{"compound": "a-In-Zn-O (cation ratio In:Zn = 1:2)", "system": "O atom (bonded to 2 In and 2 Zn; 3.48 Å from the defect) at an O vacancy holding one H (charge +1; as H on metal; the missing O was bonded to 2 In and 2 Zn; nearest metals Zn at 2.0 Å, In at 2.1 Å, Zn at 2.1 Å, In at 2.5 Å and Zn at 2.9 Å)", "method": "DFT (r2SCAN)", "remark": "such values missed their lab check; a learned potential made the glass; the sign means little, as η is near 1", "NQCC C_Q for ¹⁷O [MHz]": -2.00, "EFG asymmetry parameter η": 0.96}
{"compound": "a-Ga-Zn-O (cation ratio Ga:Zn = 5:1)", "system": "O atom (bonded to 3 Ga; 3.04 Å from the defect) at an O vacancy (charge 0; the missing O was bonded to 3 Ga; nearest metals Ga at 1.4 Å, Ga at 1.6 Å, Ga at 2.6 Å, Ga at 3.3 Å and Ga at 3.3 Å)", "method": "DFT (r2SCAN)", "remark": "such values missed their lab check; a learned potential made the glass; includes a lasting rearrangement of the glass", "NQCC C_Q for ¹⁷O [MHz]": 5.86, "EFG asymmetry parameter η": 0.63}
{"compound": "amorphous In-Ga-Zn-O (In:Ga:Zn = 1:4:1)", "system": "O atom (bonded to 1 In, 1 Ga and 1 Zn; to 1 In, 2 Ga and 1 Zn without the defect; 3.81 Å from the defect) at interstitial H (charge -1; as a hydroxyl; nearest metals Ga at 2.5 Å, Ga at 2.6 Å, In at 2.8 Å, Ga at 2.8 Å and Ga at 3.6 Å)", "method": "DFT (r2SCAN)", "remark": "such values missed their lab check; a learned potential made the glass; metals trap two of the electrons, and in HSE06 such forms are almost never as stable as charge +1; the sign means little, as η is near 1", "NQCC C_Q for ¹⁷O [MHz]": -4.60, "EFG asymmetry parameter η": 0.93}
{"compound": "amorphous In-Ga-Zn-O (In:Ga:Zn = 1:2:1)", "system": "O atom (bonded to 2 Ga and 1 Zn; 3.03 Å from the defect) at an O vacancy (charge +2; the missing O was bonded to 2 Ga and 1 Zn; nearest metals Ga at 1.9 Å, Zn at 2.3 Å, Ga at 2.6 Å, Zn at 3.2 Å and Zn at 3.2 Å)", "method": "LAK on r²SCAN geometries", "remark": "such values missed their lab check; a learned potential made the glass", "NQCC C_Q for ¹⁷O [MHz]": 5.76}
{"compound": "a-In-Ga-O (cation ratio In:Ga = 1:5)", "system": "O atom (bonded to 3 Ga; 3.90 Å from the defect) at interstitial H (charge +1; as a hydroxyl; nearest metals Ga at 2.5 Å, Ga at 2.6 Å, In at 2.7 Å, Ga at 3.2 Å and Ga at 3.4 Å)", "method": "LAK on r²SCAN geometries", "remark": "such values missed their lab check; a learned potential made the glass; includes a lasting rearrangement of the glass", "NQCC C_Q for ¹⁷O [MHz]": 3.54}
{"compound": "a-Ga-Zn-O (cation ratio Ga:Zn = 1:2)", "system": "O atom (bonded to 2 Ga and 2 Zn; 3.34 Å from the defect) at an O vacancy holding two H (charge 0; as two H on metals; the missing O was bonded to 4 Zn; nearest metals Zn at 1.6 Å, Zn at 1.8 Å, Zn at 2.3 Å, Zn at 2.6 Å and Zn at 3.4 Å)", "method": "HSE06 on r²SCAN geometries", "remark": "such values missed their lab check; a learned potential made the glass", "NQCC C_Q for ¹⁷O [MHz]": -3.61}
{"compound": "amorphous In-Ga-Zn-O (In:Ga:Zn = 2:3:1)", "system": "O atom (neighbours Ga at 1.80 Å (which has 4 O), Ga at 1.92 Å (4 O), In at 2.21 Å (6 O); 3.4 Å from the defect) at an O vacancy holding one H (charge +1; as H on metal; the missing O was bonded to 1 In and 2 Ga; nearest metals Ga at 1.6 Å, In at 2.5 Å, Ga at 2.8 Å, Ga at 2.8 Å and In at 3.2 Å)", "method": "DFT (r2SCAN)", "remark": "such values missed their lab check; a learned potential made the glass; includes a lasting rearrangement of the glass; the sign means little, as η is near 1", "NQCC C_Q for ¹⁷O [MHz]": 5.87, "EFG asymmetry parameter η": 0.98}
{"compound": "amorphous In-Zn oxide (In:Zn = 2:1)", "system": "O atom (bonded to 4 In; 2.72 Å from the defect) at interstitial H (charge +1; as a hydroxyl; nearest metals In at 2.6 Å, In at 2.6 Å, In at 2.9 Å, In at 3.4 Å and In at 3.5 Å)", "method": "DFT (r2SCAN)", "remark": "such values missed their lab check; a learned potential made the glass", "NQCC C_Q for ¹⁷O [MHz]": 3.20, "EFG asymmetry parameter η": 0.69}
{"compound": "amorphous In-Ga-Zn oxide (In:Ga:Zn = 1:1:4)", "system": "O atom (bonded to 1 In and 3 Zn at 1.91 to 2.16 Å), defect-free, quenched sample 5", "method": "HSE06 on r²SCAN geometries", "remark": "such values missed their lab check; a learned potential made the glass", "NQCC C_Q for ¹⁷O [MHz]": -3.08}
{"compound": "amorphous In-Ga-Zn-O (In:Ga:Zn = 10:1:1)", "system": "O atom (bonded to 2 In and 1 Ga at 1.84 to 2.15 Å), quenched, defect-free, sample ID 7", "method": "DFT (r2SCAN)", "remark": "such values missed their lab check; a learned potential made the glass", "NQCC C_Q for ¹⁷O [MHz]": 5.01, "EFG asymmetry parameter η": 0.59}
{"compound": "amorphous In-Ga-Zn-O (In:Ga:Zn = 5:1:6)", "system": "O atom (bonded to 2 In and 2 Zn at 2.00 to 2.34 Å), quenched, defect-free, sample ID 6", "method": "DFT (r2SCAN)", "remark": "such values missed their lab check; a learned potential made the glass; the sign means little, as η is near 1", "NQCC C_Q for ¹⁷O [MHz]": -2.69, "EFG asymmetry parameter η": 0.98}
{"compound": "amorphous In-Ga-Zn-O (In:Ga:Zn = 3:2:1)", "system": "O atom (bonded to 1 In, 1 Ga and 2 Zn at 1.91 to 2.14 Å), quenched, defect-free, sample ID 3", "method": "DFT (r2SCAN)", "remark": "such values missed their lab check; a learned potential made the glass", "NQCC C_Q for ¹⁷O [MHz]": -1.68, "EFG asymmetry parameter η": 0.82}
{"compound": "a-Ga-Zn-O (cation ratio Ga:Zn = 2:1)", "system": "O atom (bonded to 2 Ga and 2 Zn at 1.84 to 2.47 Å), quenched, defect-free, sample ID 5", "method": "HSE06 on r²SCAN geometries", "remark": "such values missed their lab check; a learned potential made the glass", "NQCC C_Q for ¹⁷O [MHz]": 3.16}
{"compound": "a-Ga-Zn-O (cation ratio Ga:Zn = 1:1)", "system": "O atom (bonded to 1 Ga and 2 Zn; 3.29 Å from the defect) at interstitial H (charge -1; as a hydroxyl; nearest metals Zn at 2.2 Å, Ga at 2.5 Å, Zn at 2.5 Å, Zn at 2.7 Å and Ga at 3.0 Å)", "method": "DFT (r2SCAN)", "remark": "such values missed their lab check; a learned potential made the glass; metals trap two of the electrons", "NQCC C_Q for ¹⁷O [MHz]": 5.38, "EFG asymmetry parameter η": 0.67}
{"compound": "a-In-Ga-O (cation ratio In:Ga = 1:1)", "system": "O atom (bonded to 1 In and 2 Ga; 3.98 Å from the defect) at interstitial H (charge +1; as a hydroxyl; nearest metals In at 2.5 Å, Ga at 2.5 Å, Ga at 2.7 Å, Ga at 3.1 Å and Ga at 3.1 Å)", "method": "HSE06 on r²SCAN geometries", "remark": "such values missed their lab check; a learned potential made the glass; includes a lasting rearrangement of the glass", "NQCC C_Q for ¹⁷O [MHz]": -6.00}
{"compound": "amorphous In-Ga-Zn-O (In:Ga:Zn = 1:3:6)", "system": "O atom (bonded to 1 In, 1 Ga and 1 Zn; 2.54 Å from the defect) at interstitial H (charge -1; as a hydroxyl; nearest metals Zn at 2.3 Å, Zn at 2.5 Å, Ga at 2.6 Å, Ga at 2.6 Å and Zn at 2.7 Å)", "method": "LAK on r²SCAN geometries", "remark": "such values missed their lab check; a learned potential made the glass; it may ionize in a larger cell; metals trap two of the electrons, and in HSE06 such forms are almost never as stable as charge +1", "NQCC C_Q for ¹⁷O [MHz]": 3.61}
{"compound": "amorphous In-Ga-Zn oxide (In:Ga:Zn = 2:1:2)", "system": "O atom (bonded to 3 In and 1 Zn at 1.96 to 2.50 Å), defect-free, quenched sample 7", "method": "HSE06 on r²SCAN geometries", "remark": "such values missed their lab check; a learned potential made the glass; the sign means little, as η is near 1", "NQCC C_Q for ¹⁷O [MHz]": -1.28}
{"compound": "a-In-Ga-O (cation ratio In:Ga = 2:1)", "system": "O atom (bonded to 3 In and 1 Ga; 3.87 Å from the defect) at interstitial H (charge -1; as H on metal; nearest metals In at 1.8 Å, In at 1.8 Å, Ga at 3.0 Å, Ga at 3.1 Å and In at 3.3 Å)", "method": "LAK on r²SCAN geometries", "remark": "such values missed their lab check; a learned potential made the glass; usually not the lowest form at this charge", "NQCC C_Q for ¹⁷O [MHz]": -1.42}
{"compound": "amorphous In-Ga-Zn-O (In:Ga:Zn = 3:1:1)", "system": "O atom (bonded to 2 In and 1 Ga; 3.56 Å from the defect) at an O vacancy (charge 0; the missing O was bonded to 3 In and 1 Zn; nearest metals In at 1.8 Å, In at 2.1 Å, Zn at 2.4 Å, In at 2.4 Å and Ga at 2.9 Å)", "method": "HSE06 on r²SCAN geometries", "remark": "such values missed their lab check; a learned potential made the glass", "NQCC C_Q for ¹⁷O [MHz]": 5.81}
{"compound": "a-In-Ga-O (cation ratio In:Ga = 3:1)", "system": "O atom (bonded to 3 In; to 4 In without the defect; 3.12 Å from the defect) at an O vacancy with one H 3.2 Å away (charge -1; as H on metal; the missing O was bonded to 4 In; the metals nearest to the vacant site are In at 1.8 Å, In at 1.8 Å, In at 2.4 Å, In at 3.8 Å and In at 3.8 Å)", "method": "HSE06 on r²SCAN geometries", "remark": "such values missed their lab check; a learned potential made the glass; metals trap two of the electrons, and in HSE06 such forms are almost never as stable as charge +1; the sign means little, as η is near 1", "NQCC C_Q for ¹⁷O [MHz]": -4.57}
{"compound": "reduced-density amorphous InGaZnO4 (ρ = 5.24 g cm⁻³)", "system": "O atom (bonded to 1 In, 1 Ga and 1 Zn; 2.97 Å from the defect) at an O vacancy with one H 2.8 Å away (charge -1; as H on metal; the missing O was bonded to 2 Ga and 2 Zn; the metals nearest to the vacant site are Ga at 1.5 Å, Ga at 1.6 Å, Zn at 2.5 Å, Zn at 2.8 Å and Ga at 3.6 Å)", "method": "LAK on r²SCAN geometries", "remark": "such values missed their lab check; a learned potential made the glass; metals trap two of the electrons, and in HSE06 such forms are almost never as stable as charge +1", "NQCC C_Q for ¹⁷O [MHz]": 4.12}
{"compound": "amorphous In-Ga-Zn-O (In:Ga:Zn = 5:1:3)", "system": "O atom (bonded to 1 In, 1 Ga and 1 Zn; 2.99 Å from the defect) at interstitial H (charge -1; as a hydroxyl; nearest metals Zn at 2.6 Å, In at 2.6 Å, Ga at 2.6 Å, Zn at 2.6 Å and Ga at 2.7 Å)", "method": "HSE06 on r²SCAN geometries", "remark": "such values missed their lab check; a learned potential made the glass; it may ionize in a larger cell; metals trap two of the electrons, and in HSE06 such forms are almost never as stable as charge +1; includes a lasting rearrangement of the glass", "NQCC C_Q for ¹⁷O [MHz]": 5.33}
{"compound": "In2O3 in the amorphous state", "system": "O atom (bonded to 4 In; 2.44 Å from the defect) at interstitial H (charge -1; as H on metal; nearest metals In at 2.1 Å, In at 2.2 Å, In at 2.4 Å, In at 2.5 Å and In at 3.2 Å)", "method": "HSE06 on r²SCAN geometries", "remark": "such values missed their lab check; a learned potential made the glass; usually not the lowest form at this charge; includes a lasting rearrangement of the glass", "NQCC C_Q for ¹⁷O [MHz]": 1.94}
{"compound": "a-In-Zn-O (cation ratio In:Zn = 1:1)", "system": "O atom (bonded to 3 In; 2.88 Å from the defect) at an O vacancy holding one H (charge +1; as H on metal; the missing O was bonded to 1 In and 3 Zn; nearest metals Zn at 2.0 Å, In at 2.2 Å, Zn at 2.3 Å, In at 3.0 Å and Zn at 3.1 Å)", "method": "DFT (r2SCAN)", "remark": "such values missed their lab check; a learned potential made the glass; includes a lasting rearrangement of the glass", "NQCC C_Q for ¹⁷O [MHz]": 2.56, "EFG asymmetry parameter η": 0.14}
{"compound": "a-In-Ga-O (cation ratio In:Ga = 1:2)", "system": "O atom (bonded to 2 In and 1 Ga at 1.83 to 2.15 Å), quenched, defect-free, sample ID 5", "method": "DFT (r2SCAN)", "remark": "such values missed their lab check; a learned potential made the glass", "NQCC C_Q for ¹⁷O [MHz]": 4.66, "EFG asymmetry parameter η": 0.43}
{"compound": "a-In-Zn-O (cation ratio In:Zn = 1:5)", "system": "O atom (bonded to 2 In and 1 Zn at 1.96 to 2.14 Å), quenched, defect-free, sample ID 3", "method": "HSE06 on r²SCAN geometries", "remark": "such values missed their lab check; a learned potential made the glass", "NQCC C_Q for ¹⁷O [MHz]": 5.64}
{"compound": "amorphous In-Ga-Zn-O (In:Ga:Zn = 4:1:1)", "system": "O atom (bonded to 3 In and 1 Ga at 1.88 to 2.63 Å), quenched, defect-free, sample ID 5", "method": "DFT (r2SCAN)", "remark": "such values missed their lab check; a learned potential made the glass", "NQCC C_Q for ¹⁷O [MHz]": 4.39, "EFG asymmetry parameter η": 0.68}
{"compound": "a-In-Zn-O (cation ratio In:Zn = 1:3)", "system": "O atom (bonded to 1 In and 3 Zn; 3.21 Å from the defect) at an O vacancy holding one H (charge -1; as H on metal; the missing O was bonded to 1 In and 3 Zn; nearest metals Zn at 1.9 Å, Zn at 2.1 Å, Zn at 2.1 Å, In at 2.2 Å and Zn at 3.1 Å)", "method": "LAK on r²SCAN geometries", "remark": "such values missed their lab check; a learned potential made the glass; it may ionize in a larger cell; metals trap two of the electrons, and in HSE06 such forms are almost never as stable as charge +1", "NQCC C_Q for ¹⁷O [MHz]": 2.84}
{"compound": "a-In-Zn-O (cation ratio In:Zn = 5:1)", "system": "O atom (bonded to 2 In and 2 Zn; 2.80 Å from the defect) at interstitial H (charge -1; as H on metal; nearest metals In at 1.9 Å, In at 1.9 Å, In at 3.2 Å, In at 3.2 Å and In at 3.5 Å)", "method": "HSE06 on r²SCAN geometries", "remark": "such values missed their lab check; a learned potential made the glass; usually not the lowest form at this charge; includes a lasting rearrangement of the glass", "NQCC C_Q for ¹⁷O [MHz]": -2.13}
{"compound": "amorphous In-Ga-Zn-O (In:Ga:Zn = 2:1:3)", "system": "O atom (bonded to 1 In, 2 Ga and 1 Zn; 3.25 Å from the defect) at interstitial H (charge +1; as a hydroxyl; nearest metals In at 2.5 Å, In at 2.6 Å, Ga at 2.6 Å, Zn at 2.7 Å and In at 2.7 Å)", "method": "LAK on r²SCAN geometries", "remark": "such values missed their lab check; a learned potential made the glass", "NQCC C_Q for ¹⁷O [MHz]": -2.39}
{"compound": "amorphous Ga-Zn oxide (Ga:Zn = 1:5)", "system": "O atom (bonded to 4 Zn; 3.11 Å from the defect) at interstitial H (charge -1; as a hydroxyl; nearest metals Zn at 2.4 Å, Zn at 2.4 Å, Zn at 2.5 Å, Ga at 2.6 Å and Zn at 2.8 Å)", "method": "HSE06 on r²SCAN geometries", "remark": "such values missed their lab check; a learned potential made the glass; metals trap two of the electrons, and in HSE06 such forms are almost never as stable as charge +1", "NQCC C_Q for ¹⁷O [MHz]": 2.69}
{"compound": "amorphous In-Ga-Zn oxide (In:Ga:Zn = 1:1:2)", "system": "O atom (bonded to 1 In, 1 Ga and 1 Zn; 2.68 Å from the defect) at interstitial H (charge -1; as a hydroxyl; nearest metals Zn at 2.4 Å, Zn at 2.5 Å, Zn at 2.6 Å, Zn at 2.7 Å and In at 2.8 Å)", "method": "DFT (r2SCAN)", "remark": "such values missed their lab check; a learned potential made the glass; it may ionize in a larger cell; metals trap two of the electrons, and in HSE06 such forms are almost never as stable as charge +1", "NQCC C_Q for ¹⁷O [MHz]": -5.32, "EFG asymmetry parameter η": 0.85}